Simulation summary

LAK on r2SCAN geometries gives an O atom (bonded to 2 In, 1 Ga and 1 Zn; 3.39 Å from the defect) at an O vacancy holding one H (charge -1; as H on metal; the missing O was bonded to 2 In and 2 Zn; nearest metals Zn at 1.7 Å, Zn at 1.9 Å, In at 2.7 Å, In at 2.7 Å and Ga at 3.2 Å) in InGaZnO4 (amorphous, quench rate = 270 K/ps) (remark: such values missed their lab check; a learned potential made the glass; metals trap two of the electrons, and in HSE06 such forms are almost never as stable as charge +1; includes a lasting rearrangement of the glass) a ¹⁷O quadrupolar coupling constant C_Q of -1.96 MHz.